β-Si₃N₄(0001) carrying 6.0 F nm⁻² and 6.0 NH nm⁻², N atom (in C6H18N3Zr; bonded to 2 C and Zr; one of 3 alike) of reacted Zr(NMe2)4 (split into C6H18FN3Zr (with F from the slab, with no bond to the surface) and C2H6N (on Si)), coverage 0.67 per nm² | r2SCAN ΔSCF on r2SCAN+rVV10 geometries (remark: not checked against measurements; other products may be lower) | N 1s BE shift vs. N bonded to 2 C and Zr in TDMAZ vapor: 0.43 eV | initial-state ΔBE of N 1s (reference: N bonded to 2 C and Zr in Zr(NMe2)4 vapor): 1.06 eV | screening contribution to the N 1s binding-energy shift relative to N bonded to 2 C and Zr in tetrakis(dimethylamido)zirconium vapour: -0.63 eV
amorphous In-Ga-Zn oxide (In:Ga:Zn = 3:1:1), O atom (bonded to 2 In and 1 Zn; 2.99 Å from the defect) at an O vacancy holding two H (charge +2; as one H on metal and a hydroxyl; the missing O was bonded to 3 In and 1 Zn; nearest metals In at 2.1 Å, In at 2.2 Å, Zn at 2.7 Å, In at 2.7 Å and Zn at 2.9 Å) | HSE06 on r2SCAN geometries (remark: such values missed their lab check; a learned potential made the glass) | NQCC C_Q for ¹⁷O: 4.42 MHz
bare Ge(100), with buckled dimers (p(2×2)), C atom (bonded to 3 H and C; 2.1 Å above the adsorbate-free surface's top heavy atom; one of 2 alike) of intact adsorbed AlEt3, coverage 0.78 per nm² | r2SCAN on r2SCAN+rVV10 geometries (remark: at best metastable, as a reacted form is lower) | ground-state Bader charge of C: 0.10 e | Bader atomic charge q(C) in the core-hole final state, hole charge counted: -1.11 e | extra electrons in the adsorbate's Bader volumes with the core hole relative to the ground state (overestimate of charge transfer): 0.18 | spread of the C 1s initial-state shifts across like atoms (highest minus lowest): 0.44 eV
In-Ga-O in the amorphous phase (In:Ga at. ratio 1:5), O atom (neighbours Ga at 1.88 Å (which has 5 O), In at 2.01 Å (4 O), In at 2.09 Å (6 O)), defect-free, quenched sample 7, 1 eV broadening, energy scale calibrated to ZnO's measured peak | LAK with a full core hole on r2SCAN geometries (remark: such values missed their lab check; a learned potential made the glass) | photon energy at which the O K-edge absorption cross section first reaches 0.25 Mb: 530.83 eV | O K-edge XAS centroid (528–548 eV): 538.56 eV | 1st peak energy in O K-XANES (of 6 peaks): 531.3 eV | O K-edge photoabsorption peak location (no. 2 of 6): 533.4 eV | hν at O K-edge XAS peak 3 of 6: 535.5 eV | O K-edge XANES peak energy (peak 4 of 6): 537.9 eV
α-cristobalite SiO₂(101) slab with 4.9 Si–H units per nm², one impact of a neutral 25 eV Ar atom, incident along the normal, aimed at a point 0.1 Å from the highest Si atom, on a line that passes 0.68 Å from H 1.3 Å above the top and 0.10 Å from Si at the top, slab at 0 K, depths below the host's highest atom, negative above it | r2SCAN molecular dynamics (remark: one trajectory, not a mean) | projectile–nearest-atom separation at 51.2 fs: 2.22 angstrom | projectile–nearest-atom separation at 78.4 fs: 3.13 angstrom | projectile–nearest-atom separation at 103.8 fs: 3.74 angstrom
Ni₂Al₃ in P3̄m1, #164, vacancy-assisted Cr migration, on Ni's site, paired with a vacancy of Ni | DFT-r2SCAN (remark: not checked against measurements; an upper bound; activation energies built on it missed their lab check) | migration barrier within the (001) plane: 2.62 eV | upper limit on the migration energy for diffusion in all three dimensions: 2.75 eV | maximum saddle-point energy of the dopant-moving jumps, with the lowest dopant–vacancy pair as zero: 2.10 eV
HfO₂/Si(001) stack, O vacancy with added 2 H (charge 0; at the interface; nearest its centre are Si at 1.2 Å, H at 1.5 Å and O at 1.5 Å) in a stack | PBEsol on HSE06 geometries (remark: atoms' shifts narrowly missed their lab check; one small model of the interface) | change in initial-state Si 2p binding energy caused by the defect at one atom 1.2 Å from its centre: -0.43 eV | change in initial-state O 1s binding energy caused by the defect at one atom 1.5 Å from its centre: 0.17 eV | change in initial-state Si 2p binding energy caused by the defect at one atom 2.7 Å from its centre: 0.04 eV | change in initial-state Si 2p binding energy caused by the defect at one atom 2.8 Å from its centre: 0.06 eV | change in initial-state Si 2p binding energy caused by the defect at one atom 2.9 Å from its centre: -0.44 eV | change in initial-state Hf 4f binding energy caused by the defect at one atom 3.1 Å from its centre: -0.11 eV
single Mn adatom at an A step (with a square microfacet) of Ir(111) | transition-state theory on PBEsol with r2SCAN+rVV10's prefactor (remark: the same calculation in r2SCAN+rVV10 missed its lab check on barriers) | step-edge diffusion hop rate per path along the lower side of the step at 25 °C: 26 s⁻¹ | step-edge diffusion hop rate per path along the lower side of the step at 100 °C: 4800 s⁻¹ | step-edge diffusion hop rate per path along the lower side of the step at 250 °C: 1.9e+06 s⁻¹ | step-edge diffusion hop rate per path along the lower side of the step at 400 °C: 5e+07 s⁻¹
monoclinic ZrO₂ in P2₁/c, #14, Pd-on-Zr substitution (PdZr), charge +1, spin 1/2, about C1 symmetry, nucleus: Pd with 6 O at 1.94 to 2.11 Å, part of the defect, 2.0 Å from the atom with the most spin | PBEsol on HSE06 geometries (remark: a lower, rearranged state exists) | spin density integrated over the atom's Voronoi cell: 0.159 electrons
alpha-Al2O3 in R-3c, Ir on Al's site, charge -1, spin 1/2, about C1 symmetry, nucleus: O with 3 Al at 1.78 to 1.93 Å and 1 Ir at 2.27 Å, 2.27 Å from the atom with the most spin | r2SCAN on HSE06 geometries (remark: in a test radical the isotropic part was over 25% off the all-electron value) | ¹⁷O A_iso: -119 MHz | uniaxial hyperfine constant b of the oxygen-17 nucleus (A∥ = a + 2b): -20.6 MHz
In-Ga-O in the amorphous phase (In:Ga at. ratio 3:1), mean spectrum of 8 random O atoms, defect-free, quenched sample 6, 1 eV broadening, energy scale calibrated to ZnO's measured peak | r2SCAN with half a core hole (remark: not checked against measurements; a learned potential made the glass) | O K-edge XANES peak height (absolute cross section, peak 1 of 2): 0.96 Mb | O K-edge XAS intensity at the top of peak 2 of 2 (as a cross section): 0.86 Mb
reaction Rh(CH2CHCH2)(CO)2* → Rh(CH2CHCH)(CO)2* + H* on Si-terminated MnP-type RhSi(011) (axes b < a < c) precovered with 3.8 N(CH3)2 per nm², 1.58 nm² cell | harmonic transition-state theory on rev-vdW-DF2 (remark: this method missed its lab check on clean surfaces' barriers; may be too fast, as any rise to the separated fragments isn't counted) | log₁₀ of the forward rate constant k_f (s⁻¹) at 200 °C: -3.7 | log₁₀ of the forward rate constant k_f (s⁻¹) at 300 °C: -0.6 | log₁₀ of the forward rate constant k_f (s⁻¹) at 400 °C: 1.6 | log10 of the reactive sticking probability at 300 °C, assuming no blocking by the layer: -3.1
NbOI₂-type monolayer of NbOClI (Cl above, I below), lowest form kept from a search in a 1×1 cell, on the polar form's lattice, space group P2 | r2SCAN+rVV10 (remark: not checked against measurements; only roughly relaxed, and may have returned to the polar or another known form) | relative energy vs. the polar state: 4 meV per 8-atom cell | magnitude of ΔV across it: 1.04 V | height difference h between the uppermost and lowermost atomic planes: 4.24 angstrom
rutile TiO2 with 2 Ga for Ti and 1 Mo for Ti in 16 formula units, lowest arrangement found, stress-free, space group Cm, the ideal rutile cell's axes a ≤ b | DFT-PBEsol (remark: not checked against measurements) | lattice constant a: 4.602 angstrom | cell length b: 4.602 angstrom | unit cell parameter c: 2.942 angstrom | volume per formula unit: 31.16 Å^3 | largest departure of a unit-cell angle from 90°: 0.3 degrees
Cr_i in a-SiCN:H ([H] = 39 at.%), charge +3, Fermi level at mid-gap, mean over cells' lowest sites | HSE06 on r2SCAN geometries (remark: not checked against measurements; the glass is a bond-switching model; the glass settled further in some cells) | solution energy with a gas-phase Cr atom as reference: 2.71 eV
4H-SiC, Cl–Ti defect pair (ClC–TiSi), 4H polytype, charge -1, spin 1, on the quasi-cubic site of C and the quasi-cubic site of Si, about Cs symmetry, nucleus: C with 4 Si at 1.87 to 1.89 Å, 4.04 Å from the atom with the most spin, mean of 2 alike | r2SCAN on HSE06 geometries | spin density integrated over the atom's Voronoi cell: 0.011 electrons